First-principles data

Calculations on Bi6Cu5O12 (P-1, triclinic) with r2SCAN+U+rVV10 (remark: the magnetic order is undecided) yield a largest atomic moment of 0.67 μB, a magnetisation of 0.03 T and a lead of parallel spins over the best other order of -1 meV per magnetic atom. With G0W0@r2SCAN (with r2SCAN's spin-orbit coupling added), we obtain for Pb2As2O7 (C2/m, monoclinic) a calculated least direct gap by G0W0 with spin-orbit coupling of 4.29 eV and a calculated excess of the least direct gap over the band gap by G0W0 with spin-orbit coupling of 0.06 eV.